With r2SCAN+U shifted to the HSE06 gap, we obtain for Rb2Ni2TeO6 (C2/m) an onset of direct absorption at 1 per μm of 4.94 eV, a calculated onset above band gap of 0.84 eV, an onset of direct absorption at 10 per μm of 5.23 eV, a direct absorption at 589 nm of 0.00 per μm and an efficiency of an ideal solar cell 0.5 μm thick by direct absorption of 0.0 %. With r2SCAN+U shifted to the HSE06 gap, we obtain for RbCr(SO4)2 (P-3) an onset of direct absorption at 1 per μm of 5.06 eV, a calculated onset above band gap of 0.05 eV, an onset of direct absorption at 10 per μm of 5.31 eV, a direct absorption at 589 nm of 0.00 per μm and an efficiency of an ideal solar cell 0.5 μm thick by direct absorption of 0.0 %.